Simulation summary

[DFT (r2SCAN)] amorphous mixed oxide of indium, gallium and zinc in the atomic proportions 4:2:3, O atom (bonded to 1 In, 1 Ga and 2 Zn; 2.98 Å from the defect) at interstitial H (charge -1; as H on metal; nearest metals In at 1.7 Å, In at 2.1 Å, Zn at 2.9 Å, Ga at 3.0 Å and In at 3.1 Å) (remark: such values missed their lab check; a learned potential made the glass; usually not the lowest form at this charge): ¹⁷O NMR quadrupolar coupling parameter C_Q = -2.75 MHz, asymmetry parameter of the nuclear quadrupole interaction = 0.41
[HSE06 on r2SCAN geometries] amorphous oxide of Ga and Zn in the atomic ratio 5:1, O atom (bonded to 3 Ga; 2.73 Å from the defect) at interstitial H (charge +1; as a hydroxyl; nearest metals Ga at 2.3 Å, Ga at 2.4 Å, Ga at 2.5 Å, Ga at 2.5 Å and Ga at 3.1 Å) (remark: such values missed their lab check; a learned potential made the glass): ¹⁷O NMR quadrupolar coupling parameter C_Q = 6.38 MHz